First-principles data

ωB97M-V//ωB97X-D3(BJ) run on gas-phase dissociative electron attachment e⁻ + AlMe(NMe2)2 → AlMe(NMe2)⁻ + NMe2 (remark: not checked against measurements) finished: thermochemical threshold energy at 0 K = 2.93 eV
rev-vdW-DF2 run on Ni adatom on a freestanding 2H-MoSe2 monolayer (remark: not checked against measurements) finished: formation energy when neutral (from fcc Ni) = 1.86 eV
LAK on r²SCAN geometries run on low-density amorphous InGaZnO4 (5.53 g/cm³), O atom (bonded to 1 Ga and 2 Zn; 3.88 Å from the defect) at an O vacancy (charge +2; the missing O was bonded to 1 In, 1 Ga and 2 Zn; nearest metals Ga at 2.4 Å, In at 2.5 Å, Zn at 2.5 Å, Zn at 2.8 Å and Ga at 3.2 Å) (remark: such values missed their lab check; a learned potential made the glass) finished: quadrupole coupling C_Q of ¹⁷O = 4.63 MHz
RPBE run on B2 RuAl in Pm-3m, Pd-for-Ru substitution (remark: not checked against measurements) finished: relaxation volume = 1.2 Å³, slope of the formation energy with tensile biaxial strain in the (001) plane = -16 meV/%, slope of the formation energy with tensile strain under uniaxial stress along [100] = -5 meV/%